compound  space group  method  mean plasma frequency [eV]
Ca5Ga6As2  R-3m, rhombohedral  r2SCAN, from the Fermi surface  1.39
Cu3Zr5Te12  P-3m1, trigonal  r2SCAN, from the Fermi surface  1.64
ordered Hg0.25Zn0.75  P63/mmc, hexagonal  r2SCAN, from the Fermi surface  8.26
tetradymite-type Hf2PTe2  R-3m  r2SCAN, from the Fermi surface  3.95
CaAu2  Imma  r2SCAN+rVV10, from the Fermi surface  5.29
SrTe2I  Cmcm, orthorhombic  r2SCAN+rVV10, from the Fermi surface  6.01
211 MAX phase Ta2AlC  -  r2SCAN, from the Fermi surface  5.07
HfTaPb5Te  P4/nmm, tetragonal  r2SCAN+rVV10, from the Fermi surface  4.81